Simulation summary

crystal	space group	system	experiment	functional	remark	surface energy σ [J m-2]
zincblende MgTe	-	(110) face, 4.6 Å thick layer	-	r2SCAN meta-GGA	-	0.33
face-centered cubic Ag	-	(001) face, 8.0 Å thick layer	Ag (Fm-3m): mean surface energy = 1.13 J/m² (solid-vapor)	DFT-LDA	-	1.30
LiC6	P6/mmm	(10-10) surface, 7.5 Å film	-	r2SCAN meta-GGA	doubtful: it includes the strain energy of another functional's geometry	4.03
BiP2SnSr2	P4mm, No. 99	(110) face, 9.4 Å thick layer	-	MACE-MPA-0 (machine-learned potential)	-	0.37
AuS	P63mc	(10-10) surface, 6.6 Å film	-	DFT (PBEsol)	-	0.24
BiSbSeTe2	Cm, No. 8	(010) face, 8.5 Å thick layer	-	DFT (PBE)	-	0.23
ordered Mg0.5Cd0.5S	P3m1, No. 156	(11-20) face, 6.0 Å thick layer	-	PET-OMAD-S (machine-learned potential)	-	0.50
C2CrTi	R-3m, No. 166	(11-20) face, 4.4 Å thick layer	-	DFT (PBEsol)	doubtful	3.24
C2MoSi	P63mc, No. 186	(11-20) face, 6.1 Å thick layer	-	MACE-MPA-0 (machine-learned potential)	-	2.10
B2 CoFe	Pm-3m	(110) surface, 5.9 Å film	-	DFT (PBEsol)	-	2.64
TiW2	C2/m, No. 12	(100) face, 7.8 Å thick layer	-	DFT (PBE)	-	2.90
BiCl2CuS	Cmcm, No. 63	(100) face, 8.0 Å thick layer	-	DFT (PBE)	-	0.19
AgCa2Zn	Amm2, No. 38	(010) face, 8.1 Å thick layer	-	PET-MAD-S 1.6 (machine-learned potential)	-	0.73
AgO4Sr2	I4/mmm, No. 139	(001) face, 12.5 Å thick layer	-	SevenNet-l3i5 (machine-learned potential)	-	0.55
α-Co	-	(0001) face, 6.0 Å thick layer	Co (β (HCP), P63/mmc): mean surface energy = 2.1 J/m²	DFT (PBE)	-	2.20
CdHgSTe	P3m1	(11-20) surface, 6.5 Å film	-	DFT (PBEsol)	-	0.20
cubic BaCl2	Fm-3m, No. 225	(111) face, 17.1 Å thick layer	-	PET-MAD-S 1.6 (machine-learned potential)	-	0.23
KNbS2	P63/mmc, No. 194	(11-20) face, 6.8 Å thick layer	-	DFT (PBE)	doubtful: it includes the strain energy of another functional's geometry	0.98
FeSi	P63/mmc, No. 194	(10-10) face, 7.2 Å thick layer	-	DFT (PBE)	-	1.60
AlAsIn2P2	P3m1, No. 156	(11-20) face, 6.2 Å thick layer	-	DFT-LDA	doubtful: it includes the strain energy of another functional's geometry	0.83
O6TeY2	R-3, No. 148	(10-11) face, 9.8 Å thick layer	-	DFT (PBE)	doubtful: it includes the strain energy of another functional's geometry	0.72
CdFPZn	P-6m2, No. 187	(11-20) face, 4.0 Å thick layer	-	PET-MAD-S 1.6 (machine-learned potential)	-	0.36
ordered In0.25Ga0.5Al0.25As	R3m, No. 160	(11-20) face, 8.3 Å thick layer	-	AM05	doubtful: it includes the strain energy of another functional's geometry	0.58
InGaZnO4	R3m	(11-20) surface, 6.6 Å film	-	SevenNet-l3i5+D3(BJ) (machine-learned potential)	-	1.22